We ran HSE06 on a (110)-oriented film of intermetallic V2Mo (with a thickness of about 11 Å) and found that its computed E_gap is 0.00 eV. We ran HISS on a (010) slab of scandium iron cobalt antimonide (ScFeCo2Sb2) (space group Pmn21) (film 8.2 angstroms in thickness) and found that its total magnetic moment per atom is 1.11 μB per atom. When a neutral Au vacancy in CaAuCu4 (space group F-43m) (24-atom cell, from the pure elements) is calculated with GGA-PBEsol, the E_f is 1.77 eV. We ran DD-r²SCANH on a neutral In vacancy (site 3 of 3) in In3Al5N8 (space group Cm) (48-atom cell) and found that its computed HOMO-LUMO energy gap ΔEHL is 1.623 eV, its total spin moment ms of the cell is 3 Bohr magnetons and its max. atomic spin moment ms is 0.554 Bohr magnetons. We ran GGA-PBEsol on Pt5Ni (space group Pm) and found that its total magnetic moment per atom is 0.31 μB per atom. When a (100)-oriented film of iridium monoboride (~8 Å thick, outermost Ir replaced by Pt) is calculated with GGA-PBEsol, the average nearest-neighbour interatomic distance is 2.048 Å, the thickness between the outermost atoms is 7.213 Å and the nearest-neighbor distance between a substituted site and the rest of the film is 2.088 Å. When neutral Y on the Bi site in potassium yttrium bismuth sulfide (K2YBiS4) (space group P2/m) (32-atom supercell, elemental reference states) is calculated with SevenNet-0 (machine-learned potential), the E_f is -4.40 eV. We ran r²SCAN on the neutral H interstitial in intermetallic ZrIn3 (space group I4/mmm) (36 atoms per supercell) and found that its displacement d_max of the most displaced host atom is 0.100 Å. When a substitutional Hf impurity at the La site (4-fold site) in intermetallic La3Rh2 (space group R-3) (1 in every 18 substituted) is calculated with HSE06, the energy of substitution is 0.60 eV. When the (100) surface of CsNaPtAs2 (space group Cmcm) (6.8 Å film) is calculated with r²SCAN+D3(BJ), the VBM depth below vacuum is 1.54 eV. When a (100) slab of intermetallic TaPd3 (space group Pmmn) (film 11.3 angstroms in thickness) is calculated with LDA (remark: doubtful: it includes the strain energy of another functional's geometry), the surface energy γ is 2.18 J/m^2. When TaNbAu (space group Ima2) is calculated with r²SCAN, the formation enthalpy is 0.09 eV atom⁻¹. When Sc2Ni2Zn (space group Immm) is calculated with GGA-PBEsol, the elastic Debye temperature θD is 371.3 K. When a substitutional S impurity at the O site (3-fold site) in strontium copper oxide (SrCuO2) (space group Cmcm) (1 in every 16 substituted) is calculated with r²SCAN, the unit cell dimension a is 3.631 Å, the unit cell dimension b is 16.24 Å, the lattice constant c is 4.021 Å, the ⟨d⟩ from the doped site to its 3 NNs is 2.108 Å and the per-atom volume change ΔV/V0 is 3.992 %. We ran LDA on a (100) slab of intermetallic WRh (space group Pmma) (film 11.0 angstroms in thickness) (remark: doubtful: it includes the strain energy of another functional's geometry) and found that its surface energy γ is 3.00 J/m^2. When the (10-10) surface of Mg3La3Pt2Pd (space group P-62m) (19.8 Å film) is calculated with LDA, the E_vac − EF is 2.96 eV. We ran r²SCAN on barium strontium cobalt phosphide (BaSrCo4P8) (space group P4/mmm) and found that its formation enthalpy is -0.68 eV atom⁻¹. When a (110) slab of intermetallic Pt5Pd3 (space group P4/mmm) (film 5.9 angstroms in thickness) is calculated with r²SCAN, the average nearest-neighbour interatomic distance is 2.717 Å, the extent of the slab's atomic coordinates along the surface normal is 4.097 Å and the minimum atomic pair distance r_min is 2.684 Å. When neutral Ga on the Pt site (next to 4 Hf and 8 Pt) in intermetallic HfPt6Ga (space group P4/mmm) (32 atoms per supercell) is calculated with HSE06, the electronic density of states near the Fermi level (within about 0.4 eV) is 0.246 states/eV per atom. We ran r²SCAN+D3(BJ)-ATM on a substitutional Ba impurity at the Y site in yttrium copper oxide (YCuO3) (space group Pnma) (1 in every 8 substituted) (remark: doubtful: it includes the strain energy of another functional's geometry) and found that its energy of substitution is 5.28 eV. We ran r²SCAN on a neutral vacancy on the Al sublattice (11-fold site) in intermetallic ScFeAl5 (space group P4/mmm) (28 atoms per supercell) and found that its average outward displacement of the defect's nearest neighbors is -0.023 Å and its displacement d_max of the most displaced host atom is 0.131 Å. When Ta6SnPb (space group F4132) is calculated with HSE06 (remark: doubtful: it includes the strain energy of another functional's geometry), the formation enthalpy is 0.01 eV atom⁻¹. We ran sX-LDA on a (001) slab of PdAsS (space group P213) (film 11.8 angstroms in thickness) (remark: doubtful: the gap is so narrow that the bands may be crossed or inverted) and found that its computed E_gap is 0.09 eV. When a neutral vacancy on the Pt sublattice in intermetallic TiCo2Pt (space group P4/mmm) (32 atoms per supercell) is calculated with r²SCAN, the electronic density of states near the Fermi level (within about 0.4 eV) is 0.560 states/eV per atom, the DOS spin polarization near EF is -78.35 %, the total spin moment ms of the cell is 14.24 Bohr magnetons and the max. atomic spin moment ms is 1.397 Bohr magnetons.